Calculated properties

At the RPBE level, Al diffusion along the Σ13 (510)[001] symmetric tilt grain boundary in fcc Cu (remark: the same calculation in r2SCAN missed its lab check; may depend on the cell's width) shows a migration energy of the Al interstitial or interstitialcy along [1-50] of 1.60 eV.

At the DFT (r2SCAN) level, an F-decorated O vacancy near the SiO<sub>2</sub>/Si(001) interface in model 3 (at a depth of 5.6 Å in amorphous SiO<sub>2</sub> from interface 1) (remark: one site in one model; shallow levels aren't counted) shows a q(E<sub>F</sub> = E<sub>VBM</sub>), Si of 1 e and a thermodynamically stable charge state for E<sub>F</sub> at the Si CBM of 0.00 e.

At the harmonic transition-state theory on rev-vdW-DF2 level, Ru(CH<sub>3</sub>C(CH)C(CH<sub>2</sub>)CH<sub>3</sub>)(CO)<sub>3</sub>(a) → Ru(CO)<sub>3</sub>(a) + CH<sub>3</sub>C(CH)C(CH<sub>2</sub>)CH<sub>3</sub>(a) on ruthenium (0001) (remark: this method missed its lab check on barriers; a ligand is bound by another atom than usual) shows a common logarithm of the rate constant of the back reaction in s⁻¹ per site, at 300 °C and unit coverages of 7.2.

At the rev-vdW-DF2 level, the reaction Rh(cod)(Cp)* → Rh(Cp)* + cod* on Rh(111) precovered with 7.6 O per nm² (1.57 nm² cell, cod: 1,5-cyclooctadiene) (remark: this method missed its lab check on clean surfaces' barriers; the layer has a lower arrangement that the search missed; the saddle has no imaginary mode on a rigid slab; the search may have missed a lower arrangement of the layer; DFT didn't follow the whole path) shows an E<sub>TS</sub> − E(gas-phase reactant) of 0.56 eV.

At the HISS level, a H–vacancy defect pair (H<sub>i</sub>–Va<sub>C</sub>) in 4H-carborundum (k configuration on the C sublattice, M(q = +1) = 0 μ_B, M(q = 0) = 1 μ_B) (remark: such barriers missed their lab check, and real ones can be far lower) shows a classical electron capture barrier at charge +1 from the configuration coordinate diagram of 0.68 eV, a Marcus barrier height for electron trapping at the defect with charge +1 of 0.41 eV and a Marcus-theory energy barrier to hole capture, initial charge 0 of 1.66 eV.

At the hybrid DFT (HSE06) level, a H–Si defect pair (H<sub>i</sub>–Si<sub>Hf</sub>) in hafnium zirconate [Pc] (polar orthorhombic phase, Hf and Zr in alternate (001) planes, charge 0, spin 1/2, about C1 symmetry, nucleus: O with 1 H at 1.00 Å, 2 Zr at 2.17 to 2.29 Å and 1 Hf at 2.22 Å, 2.81 Å from the atom with the most spin) (remark: this charge is never the stable one) shows a principal component of A(¹⁷O) with the smallest absolute value of -49.8 MHz, a ¹⁷O principal hyperfine coupling constant (middle by magnitude) of -49.8 MHz, a largest-magnitude principal value of the ¹⁷O hyperfine tensor of -95.7 MHz and a core-polarization contribution to the ¹⁷O isotropic hyperfine coupling constant of 12.0 MHz.

At the ωB97M-V//ωB97X-D3(BJ) level, gaseous Nb(SiMe3)F4 (name: tetrafluoro(trimethylsilyl)niobium) shows a portion of the vertically ionised orbital falling outside the shells occupied in the free atoms of 6 % and a root-mean-square orbital radius r<sub>rms</sub> of the electron removed by vertical ionization of 1.9 Å.

According to DFT (r2SCAN), As replacing Si at the metastable variant of the coincidence interface between C54-phase TiSi<sub>2</sub>(001) and wurtzite AlN(000-1) with N termination (substituting on the most compressed Si site, one solute atom per 0.79 nm², matched at 4:9 surface cells, rotated by 0.1°, AlN strained by 2.5% and 1.9%, with a the shortest axis and c the longest) (remark: not checked against measurements; an idealized interface, with no sites tried inside the AlN; the clean interface may be only metastable) has a segregation energy from substitutional solution in the TiSi<sub>2</sub> bulk (negative when the solute is bound) of -0.06 eV.

According to RPBE on r2SCAN geometries, Ti on Hf's site in HfB2 [P6/mmm] (remark: not checked against measurements; may not be converged with the cell's size) has a solution energy of Ti relative to bulk Ti and bulk Hf of 0.08 eV.

At the PBEsol on HSE06 geometries level, substitutional Mo on the Al site in corundum (aluminium oxide) (q = -1, S = 1, approximate C3 symmetry) shows a spin population summed over all Al atoms of 0.06 electrons, a spin population summed over all Mo atoms of 1.53 electrons and a spin population summed over all O atoms of 0.41 electrons.

At the ωB97M-V/SMD//B3LYP-D4 level, the oxidation of the Si–H bond in the silicon cluster model Si(SiH<sub>3</sub>)F<sub>2</sub>–H by aqueous H<sub>2</sub>SO<sub>5</sub> (multi-step oxidation pathway, 3 extra explicit waters, 1 mol L⁻¹ pre-associated etchant) (remark: this method missed its lab check) shows an electronic energy ΔE of the prereaction complex referenced to the free reactants of -31.3 kJ mol⁻¹, an E<sub>elec</sub> rel. to isolated reactants (TS1, Si-O formation/H transfer) of 4.3 kJ mol⁻¹, an E<sub>el</sub>(adduct intermediate) − E<sub>el</sub>(separated reactants) of 4.5 kJ mol⁻¹, a ΔE<sub>TS2</sub> vs. isolated reactants, H-O formation + Si-H scission + O-O scission + H transfer of 42.1 kJ mol⁻¹ and an electronic energy of the post-reactive complex measured from the reactants at infinite separation of -503.6 kJ mol⁻¹.

According to ωB97M-V//r2SCAN+rVV10, the reaction O-In(acac)2* + H2O → O-In(OH)(acac)* + Hacac (co-reactant's ligand exchange; following O-H* + In(acac)3 → O-In(acac)2* + Hacac; the grafted In is bonded to one O and one OH of the surface) on hydroxylated wurtzite ZnO(0001), OH_br density = 5.6 nm⁻² (br = bridging) (surface cell area 1.08 nm²) (remark: r2SCAN+rVV10 missed its lab check on barriers; a lower path may exist; the polar slab has an unscreened field) has an activation barrier from an intermediate of 1.02 eV, a ΔE<sub>TS</sub> with reactants at infinite separation as reference of -0.11 eV, a reverse barrier height with respect to an intermediate of 1.01 eV and a max(E<sub>j</sub> − E<sub>i</sub>) over all states i and later states j of the reaction path, including the desorbed state of 2.08 eV.

According to DD-RSH-CAM, substitutional Er on the Zn site in zinc-blende ZnTe (remark: the carriers may be the host's own; spin-orbit coupling matters here, and is left out; this method missed its lab check; 4f levels left out) has a (+1/−1) CTL above the VBM of 2.34 eV and a (+1/−1) CTL below the CBM of 0.47 eV.

At the DFT-LDA level, BaTiO<sub>3</sub> in the perovskite structure with 1 La and 1 Ga substituting for Ba and Ti, respectively, per 8 f.u. (single-domain crystal at 0 K modeled by one zero-stress SQS, strain held fixed, space group R3m, pseudocubic lattice constants a ≤ b ≤ c) (remark: the same calculation in r2SCAN+rVV10 missed its lab check; seems to include a switch that may be irreversible; the cell is polar, so this may be a frozen ferroelectric's response) shows a c-axis relative permittivity between −1 and +1 MV/cm of 199, a P(1 MV/cm) − P(0) along c in the stiffer sense of 7.81 μC/cm², a stored energy per unit volume at 1 MV/cm applied along c in the stiffer sense of 3.38 J/cm³, an electric polarisation induced by a 1 MV/cm field in the more polarisable sense of the c axis of 27.28 μC/cm² and a stored energy density W at E = 1 MV/cm (E ∥ c, softer sense) of 5.65 J/cm³.

At the ωB97M-V//r2SCAN+rVV10 level, AlEt3 adsorbed on bare GaAs(110) (coverage 0.74 × 10¹⁴ cm⁻², molecular state) (remark: the same calculation in r2SCAN+rVV10 missed its lab check; partly dissociated, with a bond stretched by over 18%; counts from the monomer, though the vapour can be largely dimers) shows an electronic adsorption energy ΔE<sub>ads</sub>, exothermic negative of -1.63 eV.

At the DFT (PBEsol) level, the band of the bend of OH bonded to Si (mixed with the Si-O stretch of OH bonded to Si; motion of the slab's own bonds; 3 modes per cell) at the reacting site before the step O-HfBr3* + H2O → O-HfBr2(OH)* + HBr (earlier: HfBr4 binds at O-H and loses Br as HBr) on α-cristobalite SiO2(101) with 4.9 single silanols per nm² (1.6 nm² cell) (remark: not checked against measurements; less sure, as it couples to atoms that were held; rough, from few k-points) shows a total in-plane IR intensity per cell (both components added) of 600 km/mol.

At the DFT (r2SCAN) level, interstitial F in amorphous In-Ga-Zn oxide (In:Ga:Zn = 2:2:1) (at a site where it rests at charge -1 as a fluoride ion, with F bonded to Zn at 2.00 Å, In at 2.23 Å, In at 2.30 Å, Fermi level at the conduction band minimum, against ½F2) (remark: a learned potential made the glass; not checked against measurements; one site in one model) shows an E<sub>f</sub> (q = -1) of -3.82 eV.

According to r2SCAN ΔSCF on r2SCAN+rVV10 geometries, a C atom (bonded to 2 H, C and Ga, and to W of the surface; one of 3 alike) of intact adsorbed GaEt3 on clean W(110) (surface coverage 0.88 nm⁻²) (remark: its lab check passed, but had no case like this; at best metastable, as a reacted form is lower) has a BE(C 1s) relative to the Fermi edge with single-line experimental calibration of 283.63 eV.

According to ωB97M-V/SMD//B3LYP-D4, the intermediate in the aqueous cleavage of the Si-O bond of Si(OH)3-OSi(CH3)3 (a cluster model of a silylated oxide or low-k film) by HF2⁻ (3 further explicit waters, etchant at 1 mol/L, associative path; at this point: adduct) has a Wiberg bond index of the Si–O bond to the leaving group of 0.42, an IAO-derived charge of the silicon center of 1.91 e, a leaving O atom charge (IAO) of -0.86 e and a Si-F Wiberg bond order (new bond) of 0.50.

At the DFT (r2SCAN) level, a Ga atom (bonded to 4 O at 1.82 to 1.95 Å) in amorphous In-Ga-Zn oxide (In:Ga:Zn = 1:3:6) (defect-free, quenched sample 8) (remark: such values missed their lab check; a learned potential made the glass) shows a ⁷¹Ga quadrupolar coupling constant C_Q of 19.8 MHz and an electric-field-gradient (EFG) asymmetry η of 0.89.

At the DFT (r2SCAN) level, a Ga atom (bonded to 5 O; 3.81 Å from the defect) at an O vacancy holding one H (charge -1; as H on metal; the missing O was bonded to 2 In, 1 Ga and 1 Zn; nearest metals Zn at 1.8 Å, Ga at 2.0 Å, In at 2.2 Å, In at 2.6 Å and In at 3.3 Å) in amorphous multicomponent oxide with In, Ga and Zn cations in a mole ratio of 3:2:1 (remark: such values missed their lab check; a learned potential made the glass; it may ionize in a larger cell; metals trap two of the electrons, and in HSE06 such forms are almost never as stable as charge +1; includes a lasting rearrangement of the glass) shows a ⁷¹Ga quadrupolar coupling constant C_Q of -18.0 MHz and an electric-field-gradient (EFG) asymmetry η of 0.73.

According to ωB97M-V/SMD//B3LYP-D4 with no outer waters and a literature proton hydration energy, the aqueous equilibrium [Fe(C6H6O7)(H2O)3] ⇌ [Fe(C6H5O7)(H2O)3]⁻ + H⁺ (ligand, in any protonation state: citrate) (remark: this method missed its lab check; the method's mean absolute error on like measurements is 4.1 log units) has a pK_a at 25 °C of 2.7 and a standard Gibbs free energy of reaction at 25 °C of 15.4 kJ mol⁻¹.

According to RPBE//rev-vdW-DF2, the reaction CH3N(CH3)CH2CH* → N(CH3)2* + CH2CH* on Ni/Si-terminated NiSi(010) (axes b < a < c) has an activation energy from the adsorbed reactant of 0.99 eV.

At the DFT (r2SCAN) level, a Ga atom (bonded to 4 O; 3.83 Å from the defect) at an O vacancy holding two H (charge +2; as one H on metal and a hydroxyl; the missing O was bonded to 3 Ga; nearest metals Ga at 1.8 Å, Ga at 2.1 Å, Ga at 2.1 Å, Ga at 3.1 Å and Ga at 3.6 Å) in a-InGaO (In:Ga = 1:5) (remark: such values missed their lab check; a learned potential made the glass) shows a ⁷¹Ga quadrupolar coupling constant C_Q of -18.5 MHz and an electric-field-gradient (EFG) asymmetry η of 0.48.

At the r2SCAN ΔSCF level, a Zn atom (neighbours O at 1.97, 2.00 and 2.03 Å; H at 1.64 Å; nearest metal Zn at 2.97 Å; 1.64 Å from the defect) at interstitial H (charge -1; as H on metal; nearest metals Zn at 1.6 Å, Zn at 1.8 Å, Zn at 2.9 Å, In at 2.9 Å and In at 3.1 Å) in amorphous In-Zn oxide (In:Zn = 2:1) (remark: not checked against measurements; a learned potential made the glass; usually not the lowest form at this charge; without the cell's charged background, about 0.2 eV higher per unit of positive charge) shows a XPS chemical shift ΔE<sub>b</sub> of the Zn 2p level relative to its mean in the defect-free film of 0.37 eV.

According to hybrid DFT (HSE06), V_O+H near the SiO<sub>2</sub>/4H-SiC polar-face interfaces (0.7 Å into the amorphous SiO<sub>2</sub> from interface 2, the C face (000-1) of 4H-SiC against SiO<sub>2</sub>) (remark: one site in one model; not checked against measurements) has an E<sub>b</sub>(H) at constant q = +1 (vs. free H atom, E<sub>b</sub> > 0 means bound) of 4.37 eV, an E<sub>b</sub>(H) at constant q = 0 (vs. free H atom, E<sub>b</sub> > 0 means bound) of 2.27 eV, an E<sub>b</sub>(H) at constant q = -1 (vs. free H atom, E<sub>b</sub> > 0 means bound) of 3.53 eV, a BE vs. free H atom (E<sub>F</sub> at 4H-SiC VB edge, positive = bound) of 3.71 eV, a binding energy relative to an isolated H atom with the Fermi level at midgap of 4H-SiC (positive = bound) of 2.27 eV and a H binding energy E<sub>b</sub> (free-atom reference, positive if bound, E<sub>F</sub> at the 4H-SiC CBM) of 2.69 eV.

At the r2SCAN+rVV10 level, Al replacing Si at the bilayer graphene/C54 TiSi<sub>2</sub>(001) coincidence interface (substituting for Si 1.7 Å from the interface plane, one solute atom per 0.59 nm², matched at 1:4 surface cells, rotated by 0.1°, graphene strained by -2.8% and -3.4%, with a the shortest axis and c the longest) (remark: not checked against measurements; an idealized interface, with no sites tried inside the graphene) shows a segregation energy from substitutional solution in the TiSi<sub>2</sub> bulk (negative when the solute is bound) of -0.31 eV.

According to DFT (r2SCAN), layered hexagonal (held flat) ZnS (stress-free) (remark: the same calculation in HSE06 missed its lab check) has a calculated band gap of 1.98 eV.

At the binary-encounter-Bethe (BEB) theory on G0W0 levels//ωB97X-D3(BJ) level, gaseous TaCl5(PH3) (name: pentachloro(phosphine)tantalum) (remark: not checked against measurements) shows a total electron ionization cross section at 100 eV of 25.4 Å², a total electron ionization cross section at 200 eV of 19.4 Å², a total electron ionization cross section at 500 eV of 11.1 Å² and a total electron ionization cross section at 1000 eV of 6.61 Å².

At the ωB97M-V//ωB97X-D3(BJ) level, the ligand redistribution MoOCl<sub>4</sub>(g) + Ga(CH<sub>3</sub>)<sub>3</sub>(g) → MoO(CH<sub>3</sub>)Cl<sub>3</sub>(g) + Ga(CH<sub>3</sub>)<sub>2</sub>Cl(g) (remark: not checked against measurements) shows an enthalpy of activation at 298 K (singlet pathway, from separated reactants) of -8.4 kJ mol⁻¹.

At the DFT (PBEsol) level, the band of the umbrella of CH3 bonded to Si (2 modes per cell) at the reacting site after the step SiMe3(NMe2) → SiMe3* + NMe2* on clean β-Si<sub>3</sub>N<sub>4</sub>(0001) surface (1.5 nm² supercell) (remark: not checked against measurements; the product may have lower forms) shows an infrared intensity per cell for polarization perpendicular to the surface of 16 km/mol.

According to rev-vdW-DF2, TiCl4 adsorbed on Al-terminated Al3Ti(110) precovered with 17.1 Al per nm² (1.4 nm² cell) (remark: includes a transfer of charge that depends on the cell, and is probably overstated) has a q<sub>ads</sub> (Bader) of -0.42 e, an adsorbate-induced work function change of 0.45 eV and a highest harmonic vibrational frequency of the adsorbate of 473 cm-1.